DFT results

Crystal	Symmetry	Case	Theory	Calculated band gap E<sub>g</sub> [eV]
hexagonal Mg<sub>3</sub>Ca (10-10) surface	P6<sub>3</sub>/mmc	11.7 Å slab	PBEsol	0.00